bare Cu(111) slab, bis(cyclopentadienyl)dihydridomolybdenum adsorbed, 0.88 nm² supercell by RPBE//r2SCAN+rVV10 (remark: not checked against measurements) => molecular adsorption energy (negative if bound) 0.38 eV
gaseous Nb(O)H, name: hydridooxoniobium by r2SCAN-D4//ωB97X-D3(BJ) (remark: not checked against measurements; a ground state's spin is unsure) => adiabatic electron affinity 1.09 eV, anion vertical detachment energy 1.24 eV
C₂H₄(ads) → CH₂CH(ads) + H(ads) on Rh(111) at a C precoverage of 4.0 nm⁻², surface cell area 1.01 nm² by rev-vdW-DF2 (remark: this method missed its lab check on clean surfaces' barriers; any barrier to entering the layer is left out) => energy of the transition state relative to the gas-phase reactant -0.53 eV
WOF₃* → WF₃* + O* on W(110) by harmonic transition-state theory on optB88-vdW//rev-vdW-DF2 (remark: the same calculation in rev-vdW-DF2 missed its lab check on barriers; the barrier may be too low, as DFT didn't follow the whole path) => log10 of the forward rate constant in s⁻¹ (200 °C) 5.4, log10 of the forward rate constant in s⁻¹ (300 °C) 6.7, log10 of the forward rate constant in s⁻¹ (400 °C) 7.5, log10 of the backward rate constant in s⁻¹ (300 °C, per site at unit coverages) 3.0
gas-phase ion-pair formation e⁻ + Ta(O)Me2 → Ta(O)Me⁺ + CH3⁻ + e⁻ by PBE0-D3(BJ)//ωB97X-D3(BJ) (remark: not checked against measurements) => thermochemical threshold energy at 0 K 10.70 eV
gas-phase reaction ZrCp2Me2 + HF → ZrCp2MeF + CH4 by PBE0-D3(BJ) (remark: not checked against measurements; the reactants first form a complex; the barrier from the reactants' complex may be much higher) => activation enthalpy at 298 K (one step, from separated reactants) -9.4 kJ/mol, activation entropy at 298 K and 1 bar (one step, from separated reactants) -149 J/(mol K)
bare alpha-Al₂O₃ (0001), O atom (in CHO2; bonded to C, and to Al of the surface) of reacted HCOOH (split into CHO2 (on Al) and H (on O)), adsorbed at an areal density of 0.73/nm² by r2SCAN on r2SCAN+rVV10 geometries (remark: other products may be lower) => Bader charge of O (ground state) -1.35 e, Bader charge of O (with the core hole, counting its charge) -0.75 e, adsorbate's gain of Bader electrons with the core hole (which overstates the charge transfer) 0.12
4H-carborundum, Hᵢ center, 4H, q = -1 by r2SCAN => distance from H to Si (the nearest Si) 1.78 Å, stretching force constant between H and Si (the nearest Si) 0.3 eV/Å², distance from H to Si (the 2nd to 4th nearest Si) 1.81 Å, stretching force constant between H and Si (the 2nd to 4th nearest Si) -0.2 eV/Å², distance from H to C (the 6 nearest C) 2.23 Å, stretching force constant between H and C (the 6 nearest C) 3.3 eV/Å²
a free-standing (001) film of 6 cation layers cut from polar orthorhombic (Pca21) Hf0.5Zr0.5O2, polar axis c, Hf and Zr in alternate planes, 1×2 cell, with 2 × (OH⁻ added on the positive face and H⁺ added on the negative face), doped with 1 Ti for Hf per 53 Å² cell, dopants in the outermost cation layer at the polarization's negative face by r2SCAN+rVV10 (remark: not checked against measurements) => mean effective coordination number of Ti 4.3, mean bond length of Ti 1.884 Å, mean Bader charge of Ti 2.23 e, mean change in the bond vectors far from the dopants 0.01 Å
gas-phase ion-pair formation e⁻ + PH2(SMe) → PH2⁺ + SMe⁻ + e⁻ by ωB97M-V//ωB97X-D3(BJ) (remark: not checked against measurements) => thermochemical threshold energy at 0 K 10.63 eV
amorphous oxide with a metal composition of In:Ga:Zn = 2:3:1, O atom (bonded to 2 In and 1 Ga at 1.81 to 2.16 Å), quenched sample no. 2, free of defects by r2SCAN (remark: such values missed their lab check; a learned potential made the glass) => quadrupole coupling C_Q of ¹⁷O 4.22 MHz, field-gradient asymmetry η 0.88
InGaZnO₄ in a low-density amorphous state at 5.53 g/cm³, O atom (bonded to 1 In and 2 Ga; 3.88 Å from the defect) at interstitial H (charge -1; as a hydroxyl; nearest metals In at 2.6 Å, In at 2.7 Å, In at 2.9 Å, Ga at 3.1 Å and In at 3.3 Å) by LAK on r2SCAN geometries (remark: such values missed their lab check; a learned potential made the glass; metals trap two of the electrons, and in HSE06 such forms are almost never as stable as charge +1) => quadrupole coupling C_Q of ¹⁷O 4.64 MHz
bare Ru(0001), C atom (bonded to 3 H and N, and to Ru of the surface; one of 2 alike) of intact adsorbed Ta(NMe2)5, coverage 0.99 per nm² by r2SCAN+rVV10 (remark: at best metastable, as a reacted form is lower) => shortest bond length C-H 1.10 Å, longest bond length C-H 1.12 Å, bond length C-N 1.46 Å, bond length C-Ru (to the surface) 2.59 Å, height above the adsorbate-free surface's top heavy atom 2.4 Å
bare C54-TiSi₂(001) slab, reaction Mo(CO)6 → Mo(CO)5* + CO* (with further changes of bonds), cell footprint 1.57 nm², gas pressure set to 10 Pa by transition-state theory on r2SCAN+rVV10 (remark: this method missed its lab check on sticking probabilities; includes a rearrangement of the surface; other bonds change too; the adsorbed molecule has a nearly broken bond; the product can fall back, so it assumes a further step that takes 1 s; the slab has a lower form) => log10 of the net rate per site in s⁻¹, ignoring competing reactions (150 °C) 4.1, log10 of the net rate per site in s⁻¹, ignoring competing reactions (250 °C) 3.4, log10 of the net rate per site in s⁻¹, ignoring competing reactions (350 °C) 2.7, log10 of the net rate per site in s⁻¹, ignoring competing reactions (450 °C) 2.2
adsorbed Al(CH₃)ClF on the Al-terminated γ-TiAl(110) surface by r2SCAN+rVV10//rev-vdW-DF2 (remark: the same calculation in rev-vdW-DF2 missed its lab check on binding energies; the slab's lower magnetic state isn't used) => harmonic free energy of adsorption at 10 Pa (200 °C) -0.68 eV, harmonic free energy of adsorption at 10 Pa (300 °C) -0.40 eV, harmonic free energy of adsorption at 10 Pa (400 °C) -0.14 eV
a 4-atom Mo cluster on monolayer 1T-HfS2, unreacted with the surface by HSE06+D3(BJ)//r2SCAN+rVV10 (remark: the same calculation in r2SCAN+rVV10 missed its lab check; rests on an intact structure that is metastable against reacting with the surface; the program warned about an electronic state; the flat form isn't level) => energy of the heaped or upright form less the flat-lying form -0.43 eV
isolated neutral Xe–Hf atom pair, for the lowest-energy unrestricted determinant found by scalar-relativistic r2SCAN => net number of unpaired spins (1 Å apart) 0.00, net number of unpaired spins (1.1 Å apart) 0.00, net number of unpaired spins (1.2 Å apart) 0.00, net number of unpaired spins (1.3 Å apart) 2, net number of unpaired spins (1.4 Å apart) 4, net number of unpaired spins (2.6 Å apart) 2
ion-pair production in the gas phase (e + Zn(GeH₃)Cl → Zn(GeH₃)⁺ + Cl⁻ + e) by ωB97M-V//ωB97X-D3(BJ) (remark: not checked against measurements) => thermochemical threshold energy at 0 K 7.78 eV
polar orthorhombic (Pca21) Hf0.5Zr0.5O2 with Ca on 3.12% of the cation sites and compensating vacancies on 1.56% of the O sites, (001) film at -1% biaxial strain, one quasi-random Zr16Hf15CaO63 cell, single domain, axis 1 the long one and 3 along the polarization as counted from fluorite by r2SCAN+rVV10 (remark: not checked against measurements) => piezoelectric constant e33 -1.10 C/m², piezoelectric constant e31 -0.85 C/m², piezoelectric constant e32 -1.64 C/m², piezoelectric constant e15 -0.08 C/m², piezoelectric constant e24 0.71 C/m²
(0001) surface of GaN, three quarters of its topmost gallium atoms capped by OH and the remainder by H₂O, following adsorption of 5.7 HF per square nanometer, removal of one surface atom as GaF3(g), 1.05 nm² surface cell by HSE06//r2SCAN+rVV10 (remark: not checked against measurements; a rebuilt layer, which a real surface needn't reach; an upper bound; the polar slab has an unscreened field; the starting surface has a lower form) => removal energy (at the easiest site found, with any ligands taken from the surface) 3.05 eV
decomposition of adsorbed CH₂NH to adsorbed CH₂ and adsorbed NH on the Ir(111) surface by harmonic transition-state theory on r2SCAN+rVV10//rev-vdW-DF2 (remark: the same calculation in rev-vdW-DF2 missed its lab check on barriers) => log10 of the forward rate constant in s⁻¹ (200 °C) -1.0, log10 of the forward rate constant in s⁻¹ (300 °C) 1.6, log10 of the forward rate constant in s⁻¹ (400 °C) 3.4, log10 of the backward rate constant in s⁻¹ (300 °C, per site at unit coverages) -0.6, log10 of the reaction probability per collision from the gas (300 °C) 0.0
the aqueous cleavage of the Si-N bond of Si(CH3)(OH)2-NHSiH3 (a cluster model of SiCN) by acid hydrolysis with H3O⁺, 3 further explicit waters, etchant at 1 mol/L, associative path by PBE0-D3(BJ)/SMD//B3LYP-D4 (remark: this method missed its lab check; the change with temperature is unreliable; ωB97M-V's Si-N barriers are far below those from measured etch rates) => log10 of the Eyring rate per bond in s⁻¹ (80 °C, 1 mol/L of etchant) 4.7, log10 of the Eyring rate per bond in s⁻¹ (160 °C, 1 mol/L of etchant) 4.3
amorphous In-Ga oxide (In:Ga = 1:1), Ga atom (bonded to 5 O at 1.83 to 1.98 Å), defect-free, quenched sample 2 by r2SCAN with semicore states (remark: such values missed their lab check; a learned potential made the glass) => quadrupole coupling C_Q of ⁷¹Ga 22.8 MHz
N_O in amorphous In-Ga-Zn-O (In:Ga:Zn = 1:1:4), former O site (originally 3 × Zn at 1.91/1.95/1.96 Å, 1 × In at 2.18 Å), EF at CB edge, vs. 1/2 N₂ and 1/2 O₂ by DD-PBE0 (remark: a learned potential made the glass; not checked against measurements, and a related check on crystals missed; one site in one model) => formation energy (charge +1) 6.48 eV, formation energy (charge -1) 4.03 eV
tBuNH2 adsorbed on β-Si3N4(0001) with 6.0 NH2 and 6.0 NH per nm², coverage 0.67 per nm², intact by rev-vdW-DF2//r2SCAN+rVV10 (remark: not checked against measurements) => adsorption energy (negative if bound) -0.43 eV
Lu/Nb co-substituted Pca2₁ HfO₂ (Lu on 6.25% of cation sites, Nb on 6.25% of cation sites), at zero stress, one Hf₂₈Lu₂Nb₂O₆₄ SQS realization, spatially uniform switching, roles of polar and spacer layers exchanged by HSE06 on r2SCAN+rVV10 geometries (remark: another path to the same state is lower) => calculated band gap (at the transition state) 5.09 eV
Zn (P63/mmc), cleavage on the (10-10) plane, cut between atomic planes 1.51 Å apart by PBEsol on rescaled r2SCAN geometries (remark: not checked against measurements; may depend on the slab's thickness) => relaxed work of separation (both faces together, in the 1×1 cell) 1.75 J/m²
isolated neutral As–Kr atom pair, lowest electronic state found, relative to the separated-atom limit by scalar-relativistic Hartree-Fock (remark: not checked against measurements) => interaction energy (2.2 Å apart) 3.680 eV, interaction energy (2.4 Å apart) 2.611 eV, interaction energy (2.6 Å apart) 1.564 eV, interaction energy (2.8 Å apart) 0.928 eV, interaction energy (3 Å apart) 0.546 eV, interaction energy (3.25 Å apart) 0.278 eV
HF adsorbed on CH₃-terminated Si(111), with one CH₃ on each top Si atom, intact molecule, surface coverage 0.87 nm^-2 by r2SCAN+rVV10 => net Bader charge on the adsorbate -0.03 e, vacuum level shift on adsorption 0.52 eV
amorphous oxide with a metal composition of In:Ga:Zn = 5:1:3, O atom (bonded to 2 In and 2 Zn; 3.25 Å from the defect) at an O vacancy holding one H (charge +1; as H on metal; the missing O was bonded to 1 Ga and 2 Zn; nearest metals Ga at 1.8 Å, Zn at 2.0 Å, Zn at 2.3 Å, Zn at 2.9 Å and Zn at 3.2 Å) by r2SCAN (remark: such values missed their lab check; a learned potential made the glass) => quadrupole coupling C_Q of ¹⁷O 3.07 MHz, field-gradient asymmetry η 0.80
rhodium monosilicide (Pnma), V_{Si} center by PBEsol + dilute-defect thermodynamics (remark: the same calculation in r2SCAN missed its lab check on diffusion in compounds) => effective (Arrhenius) formation energy at 300 °C (stoichiometric crystal) 2.22 eV, effective (Arrhenius) formation energy at 300 °C (0.2 at.% excess Rh) 0.71 eV, effective (Arrhenius) formation energy at 300 °C (0.2 at.% excess Si) 3.72 eV
bixbyite In2O3 (Ia-3), Ni on In's site, charge 0, spin 1/2, on the In site with 6 O at a mean 2.18 Å, about Ci symmetry, nucleus: In with 6 O at 2.12 to 2.24 Å, 3.79 Å from the atom with the most spin, mean of 2 alike by DD-PBE0 on HSE06 geometries (remark: the isotropic part lacks core polarization) => isotropic ¹¹⁵In hyperfine coupling a 23.0 MHz, axial ¹¹⁵In hyperfine coupling b (A∥ = a + 2b) -0.26 MHz